WC run on LaCuGe in #187, +1.5% biaxial (0001) strain at constant perpendicular cell length (remark: without LO-TO splitting) finished: top zone-centre optical mode = 222 cm-1
MACE-MPA-0 (machine-learned potential) run on Ca4Au2O in #11 (remark: without LO-TO splitting) finished: top zone-centre optical mode = 395 cm-1
MACE-MPA-0 (machine-learned potential) run on Fe2AgAl3 in #123 (remark: without LO-TO splitting) finished: top zone-centre optical mode = 308 cm-1
DFT (PBEsol) run on Ag2LiSbSe4 in #121 (remark: without LO-TO splitting) finished: top zone-centre optical mode = 306 cm-1
PET-OMat-S (machine-learned potential) run on BaAgZn6 in P4/mmm (remark: without LO-TO splitting) finished: top zone-centre optical mode = 169 cm-1
DFT (PBEsol) run on Nb2CSb MAX phase in P63/mmc (remark: without LO-TO splitting) finished: top zone-centre optical mode = 617 cm-1
r2SCAN meta-GGA run on MnIr2Al3 in #123 (remark: doubtful; without LO-TO splitting) finished: top zone-centre optical mode = 425 cm-1
DFT (PBEsol) run on AuZnAs in #186 (remark: without LO-TO splitting) finished: top zone-centre optical mode = 232 cm-1
PET-OMAD-S (machine-learned potential) run on LiAgGa2Sn2Se8 in #44 (remark: without LO-TO splitting) finished: top zone-centre optical mode = 361 cm-1
vdW-DF-C09 run on ordered Mg0.5Cd0.5Cl in #12 (remark: without LO-TO splitting) finished: top zone-centre optical mode = 391 cm-1
PET-OMAD-S (machine-learned potential) run on BeAsP in #33 (remark: without LO-TO splitting) finished: top zone-centre optical mode = 599 cm-1
MACE-MPA-0 (machine-learned potential) run on Bi2RuAlO6 in #166 (remark: without LO-TO splitting) finished: top zone-centre optical mode = 640 cm-1
MACE-MPA-0 (machine-learned potential) run on Pt4Pd4Ga in #139 (remark: without LO-TO splitting) finished: top zone-centre optical mode = 192 cm-1
MACE-MPA-0 (machine-learned potential) run on LuSnO in P4/nmm (remark: without LO-TO splitting) finished: top zone-centre optical mode = 442 cm-1
MACE-MPA-0 (machine-learned potential) run on Mg2Hg2SSe3 in #156 (remark: without LO-TO splitting) finished: top zone-centre optical mode = 321 cm-1
MACE-MPA-0 (machine-learned potential) run on MgGeAl2In2Te8 in Cm (remark: without LO-TO splitting) finished: top zone-centre optical mode = 256 cm-1
EAM (force field) run on Ta3Co7MoAl in P3m1 (remark: without LO-TO splitting) finished: top zone-centre optical mode = 387 cm-1
PET-OMat-S (machine-learned potential) run on SbB3N4 in #8 (remark: without LO-TO splitting) finished: top zone-centre optical mode = 1348 cm-1
rVV10 run on TiTa2NbS8 in #10 (remark: without LO-TO splitting) finished: top zone-centre optical mode = 381 cm-1
PET-OMat-S (machine-learned potential) run on GaBPAs in #25 (remark: without LO-TO splitting) finished: top zone-centre optical mode = 621 cm-1
MACE-MPA-0 (machine-learned potential) run on Ni3Mn3Ga2 in #47 (remark: not the ground state; doubtful: it relaxed to a cell whose proportions differ from the given one's by over 8%; without LO-TO splitting) finished: top zone-centre optical mode = 264 cm-1
PET-MAD-S 1.6 (machine-learned potential) run on Ga13P2 in #166 (remark: without LO-TO splitting) finished: top zone-centre optical mode = 465 cm-1
GFN1-xTB (tight binding) run on NiCu7 in #139 (remark: without LO-TO splitting) finished: top zone-centre optical mode = 147 cm-1
PET-OMAD-S+D3(BJ) (machine-learned potential) run on CH3F2NOS in P-1, at 0.5 GPa (remark: without LO-TO splitting) finished: top zone-centre optical mode = 3059 cm-1